Computed values

formula  symmetry  case  theory  remark  result
Sr2Au2Bi  Cmmm  (110) surface, 4.5 Å film  PBEsol  -  work function Φ 3.09 eV
Au₆CuSn₁₂  #148  -  HSE06  doubtful  density of electronic states g(E) within roughly 0.4 eV on either side of the Fermi level 0.339 states/eV per atom
Sc₂Rh₄ZnSn  #166  Al on the Zn site, 1/4 substitution  r2SCAN  -  density of electronic states g(E) within roughly 0.4 eV on either side of the Fermi level 0.399 states/eV per atom
Sc₂Cu₂Zn  #127  -  mBEEF  -  density of electronic states g(E) within roughly 0.2 eV on either side of the Fermi level 0.883 states/eV per atom